| Crystal | Space group | System | Theory | Remark | Defect formation energy [eV] |
|---|---|---|---|---|---|
| ScAuGa | P63/mmc | neutral Ga-on-Sc antisite, 36-atom cell, from the pure elements | r2SCAN meta-GGA | doubtful | 2.45 |
| Ag3SnSe3 | #148 | neutral Ag_Sn defect, 28-atom cell, from the pure elements | HSE06 hybrid DFT | doubtful: it includes the strain energy of another functional's geometry | 0.62 |
| GaAlSb2 | #25 | neutral Va_Al defect (site 1 of 3), 24-atom cell, from the pure elements | DFT-LDA | doubtful: it includes the strain energy of another functional's geometry | 2.61 |
| MgMoFe4 | #216 | neutral Va_Mg defect, 24-atom cell, from the pure elements | r2SCAN meta-GGA | doubtful | 2.69 |
| PbTi2O5 | Pmmn | neutral O vacancy (2-fold site), 32-atom cell, from the pure elements | DFT-LDA | doubtful: it includes the strain energy of another functional's geometry | 5.85 |
| Fe2Ir9Ni | P4/mmm | neutral Ni vacancy, 48-atom cell, from the pure elements | r2SCAN+rVV10 | doubtful: the cells may be in different spin or electronic states, so their differences needn't come from the stated change | -3.06 |
| Ga6PAs4Sb | #8 | neutral As_Ga defect (site 6 of 6), 36-atom cell, from the pure elements | rev-vdW-DF2 | doubtful: it includes the strain energy of another functional's geometry | 1.91 |
| WMo2SnS8 | #156 | neutral Va_S defect (site 2 of 8), 36-atom cell, from the pure elements | rVV10 | - | 3.32 |
| InGaAl4Sb6 | #6 | neutral Al_In defect, 48-atom cell, from the pure elements | DFT (PBEsol) | - | -0.17 |
| Fe5Sb4 | #87 | neutral Fe_i defect, 27-atom cell, Fe-rich | r2SCAN meta-GGA | - | 0.46 |
| Ge2SnF8 | - | neutral Sn_Ge defect in a sheet, 33-atom cell, from the pure elements | DFT-LDA | doubtful: it includes the strain energy of another functional's geometry | -0.72 |
| BaCuBi | #194 | neutral Va_Cu defect, 24-atom cell, from the pure elements | r2SCAN meta-GGA | - | -0.07 |